{"formula": "3C-SiC", "sg": "F-43m", "case": "interstitial Zn", "xc": "HSE06 + a hydrogenic model with r²SCAN's band mass", "remark": "a lower state may be missing; this method missed its lab check", "(2+/1+) level relative to the valence band maximum [eV]": 2.06, "(2+/1+) level's depth below the conduction band minimum [eV]": 0.17, "(1+/0) level relative to the valence band maximum [eV]": 2.19, "(1+/0) level's depth below the conduction band minimum [eV]": 0.04}
{"formula": "Ru_5 on NH-terminated TiN(111), NH filling every site of the next N layer", "case": "energetically best arrangement flat on the substrate", "xc": "r²SCAN+rVV10", "remark": "an idealized termination", "minimum Ru-Ru interatomic distance in the cluster [Å]": 2.25, "closest contact with a surface N atom [Å]": 2.00, "cluster charge by Bader (QTAIM) partitioning [e]": 1.56, "net spin magnetization of the cluster by Hirshfeld partitioning [μ_B]": 1.8, "cluster/support interaction energy with the isolated cluster kept at its adsorbed geometry (positive for attraction) [eV]": 5.16}
{"formula": "CH₃C(O)OOH + SiH₂F₂ → CH₃COOH + SiHF₂(OH) (in water)", "case": "purely implicit solvation in pure water, undissociated molecules at 1 M", "xc": "ωB97M-V/C-PCM//B3LYP-D4", "remark": "checked against only a few measurements", "Gibbs free energy of reaction at 25 °C [kJ/mol]": -453.1}
{"formula": "gaseous MoF", "case": "name: molybdenum monofluoride", "xc": "ωB97X-D3(BJ)", "Mo–F interatomic distance [Å]": 1.897}